hybrid DFT (HSE06) gives Sr$_{2}$Sb$_{2}$Te(100) in I4/mmm, #139 (6.4 Å film) (remark: doubtful) a density of states within about 0.2 eV of the Fermi energy of 0.246 states/eV per atom.

DFT (r2SCAN) gives a Hg atom occupying a Cd lattice site in ordered Cd$_{0.4}$Zn$_{0.6}$O in R-3m, #166 (1 in 8) a substitution energy E$_{sub}$ of 2.18 eV.

PBEsol+DMFT predicts that Ta substituting for Ca in Ca2Pd3Ga in R-3m (25% Ta) has a largest paramagnetic-state d-shell local moment at long times of 0.015 μ_B and a largest instantaneous d-shell magnetic moment of 0.662 μ_B.

rev-vdW-DF2 gives Cs$_{2}$TaBr$_{6}$ in Fm-3m, #225 a density of states within about 0.2 eV of the Fermi energy of 1.127 states/eV per atom.

MACE-MPA-0 (machine-learned potential) predicts that Mn$_{4}$FeAl$_{5}$ in P4/mmm, #123 has a lowest optical phonon frequency at Γ (imaginary shown as negative) of 90.67 cm⁻¹.

DFT (PBEsol) gives the (010) surface of Ga2Si2O7 in P21/c (14.1 Å film) an electron affinity (EA) of 5.02 eV.

PBEsol+U predicts that Nb substituting for Bi (site 1 of 2) in BiTaO4 in P-1 (1 in 4) (remark: doubtful: differences from other cells or methods may come from unequal k-meshes, smearings or other settings) has a largest local spin magnetic moment μ$_{spin}$ of 1.463 μ_B.

DFT (r2SCAN) gives Ba$_{2}$Mn$_{2}$Rh$_{2}$As$_{3}$P in C2, #5 (remark: doubtful: it includes the strain energy of another functional's geometry) an alloy formation enthalpy from the I-4m2 parent compounds BaMnRhP$_{2}$ and BaMnRhAs$_{2}$ of 118.4 meV atom⁻¹.